ferroelectric LiTaO3 by r²SCAN => density ρ 7.45 g/cm^3, ΔE vs. competing phases -38 meV/atom, cohesive energy 6.53 eV/atom; vs lab value: density 7.454 g/cm³ (R3c)
Ti2SnC MAX phase in P63/mmc, No. 194 by phonons alone in r2SCAN, at 300 K => electronic mean free path ℓ at T = 300 K calculated with r²SCAN 10.0 nm
B2 AuZn in Pm-3m by r²SCAN => density ρ 13.96 g/cm^3, ΔE vs. competing phases 10 meV/atom, cohesive energy 2.67 eV/atom, total DOS at the Fermi energy 0.23 per eV per atom
CuSbAs2 in I-42d, No. 122 by r2SCAN+rVV10 => density ρ 5.83 g/cm^3, ΔE vs. competing phases 64 meV/atom, cohesive energy 3.20 eV/atom, total DOS at the Fermi energy 0.09 per eV per atom
zircon-type BiVO4 by r²SCAN => bulk modulus K 125 GPa; vs lab value: BiVO4 (C2/c): bulk modulus 150 GPa
Sc2NbNi9 in P4/mmm, No. 123 by r²SCAN => average volume per atom 12 Å3/atom
Gd(C6H4O3N)(SO4)·2H2O in P-1, No. 2 by r2SCAN+rVV10 => bulk modulus K 24 GPa
(1 0 4) FeRh3Al4 surface in P4/mmm, No. 123 by r²SCAN => work function Φ 4.8 eV